{"compound": "α-Ge", "system": "manganese on a lattice site", "method": "DD-RSH-CAM", "distance from the Mn atom to its nearest neighbour, Ge (charge 0) [Å]": 2.51, "displacement of the Mn atom from the lattice site (charge 0) [Å]": 0.09, "distance from the Mn atom to its nearest neighbour, Ge (charge -1) [Å]": 2.48, "displacement of the Mn atom from the lattice site (charge -1) [Å]": 0.10, "distance from the Mn atom to its nearest neighbour, Ge (charge -2) [Å]": 2.45, "displacement of the Mn atom from the lattice site (charge -2) [Å]": 0.14}